Simulation summary

The (100) surface of Cs3SbO3 (P213) (ending in 2 Cs over O) was studied in r²SCAN+rVV10, where its offset of occupied surface levels above the VB edge equals 0.18 eV and its azimuthally averaged tensile surface stress equals 0.4 N/m. Within r²SCAN, the (110) surface of Pb2ZrTiO6 (P4mm) (ending in Pb2O2 over ZrTiO4, from the bulk band edges) is found to have a CBM depth below vacuum of 2.31 eV.